Simulation summary

Calculations on tetragonal AgCu9Be5Si5Te20(211) (I-4) with r²SCAN+rVV10 (remark: may be polar) yield an E_surf of 0.6 J m⁻².

With r2SCAN meta-GGA, we obtain for tetragonal MnGaAl2(111) (I4/mmm) a vacuum work function of 4.2 eV.

Calculations on orthorhombic Na2HgGeO4 (Pmn2_1) with r2SCAN meta-GGA yield a net magnetization of 0.0 μB per atom.

With r2SCAN meta-GGA, we obtain for CsNaSiAs2 (Fddd) a shear modulus μ of 10 GPa and a Young's modulus of 26 GPa.

With r2SCAN meta-GGA, we obtain for Li2SrGeO4 (P3121) a calculated bandgap energy of 4.7 eV.

Calculations on MgFe5V6O24 (P1) with r²SCAN+U (remark: the magnetic order is undecided) yield a largest atomic magnetic moment of 3.96 Bohr magnetons, a volume magnetization μ_0M of 0.00 T and an energy change from FM to the most stable non-FM ordering of -7 meV per magnetic atom.

Calculations on tetragonal CsKLiCuTe2 (P-4m2) with HSE06+D3 yield a calculated bandgap energy of 1.9 eV.

With r2SCAN meta-GGA, we obtain for cubic Y3Cu3Sb4 (I-43d) a net magnetization of 0.0 μB per atom.

With RPBE, we obtain for cubic MgTi6TaN8(100) (Fm-3m) (slab: large) an energy of hydrogen adsorption with the revised Perdew–Burke–Ernzerhof (RPBE) functional of 0.01 eV.

With r2SCAN meta-GGA, we obtain for the (100) surface of Ba8SnO6 (Amm2) (remark: on the Ba3SnO2 side of (100), C next to Ba, H to O) a r2SCAN energy of CH4 fragments coadsorbed on neighboring sites of 0.36 eV.

Calculations on monoclinic Zn15Sn8RuO32 (C2/m) with r²SCANh (remark: the magnetic order is undecided) yield a largest atomic magnetic moment of 0.17 Bohr magnetons and a volume magnetization μ_0M of 0.00 T.

Calculations on rhombohedral Sn2Nb2Se4Cl3(0001) (R3) with r²SCAN+rVV10 yield an E_surf of 0.1 J m⁻².

Calculations on Cs3KLi2(PO4)2 (P21/m) with HSE06 hybrid DFT yield a calculated bandgap energy of 6.2 eV.

With r2SCAN meta-GGA, we obtain for cubic Cs4Na2Gd2H3F9 (Pm-3m) (remark: the magnetic order is undecided) a net magnetization of 0.7 μB per atom.

Calculations on TeO2 (C2/c) with r²SCAN+rVV10 yield a calculated bandgap energy of 3.0 eV. When TeO2 (α, P41212) is measured, the optical gap is 3.75 eV.

With r2SCAN meta-GGA, we obtain for orthorhombic CoAl (Imma) a formation energy from the elements of -0.4 eV per atom. Measurements on CoAl (Pm-3m) find a formation enthalpy of -26.4 kcal/mol (298 K).

With HSE06 hybrid DFT, we obtain for triclinic NaAlSiTeSe2S (P1) a calculated minimum vertical gap between the valence and conduction bands of 2.85 eV and a calculated band gap including spin-orbit coupling of 2.84 eV.

Calculations on rhombohedral NaLa12Sn2VO24 (R3) with r2SCAN meta-GGA yield a formation energy from the elements of -3.2 eV per atom.

With r2SCAN meta-GGA, we obtain for orthorhombic ZnGa2SnN4(010) (Pmn2_1) an E_surf of 1.7 J m⁻².

Calculations on orthorhombic CaNb2O4 (Pbcm) with r2SCAN meta-GGA yield a mass per unit volume of 5.47 g/cm³ and a cohesive energy of 6.67 eV per atom.

With r2SCAN meta-GGA, we obtain for orthorhombic Yb3LuNiCu3Sn4(011) (Pmc2_1) (remark: on the Yb3LuCu2Sn2 side of (011), N next to Lu, H to Cu and Lu) an E_a(NH3* dissociation, r2SCAN) of 0.82 eV and an energy of the NH3 dissociation transition state with the r2SCAN functional of -0.35 eV.

Calculations on trigonal NaCaZnSiC6 (P3m1) with r2SCAN meta-GGA yield a shear modulus μ of 64 GPa and a Young's modulus of 156 GPa.

Calculations on rhombohedral ordered In0.5Ga0.5Te (R3m) with r2SCAN meta-GGA yield a mass per unit volume of 5.29 g/cm³, a signed distance to the hull of all other phases (positive above) of 25 meV per atom and a cohesive energy of 2.88 eV per atom.

With r²SCAN+rVV10, we obtain for CsMo35Sb14P28 (P-6) a mean surface energy of the equilibrium morphology of 0.38 J m⁻², a Wulff area fraction of the main facet family of 85 %, a degree of flatness of the equilibrium particle shape of 10.53, a crystal elongation from the Wulff construction of 1 and a sphericity of the Wulff shape of 0.43.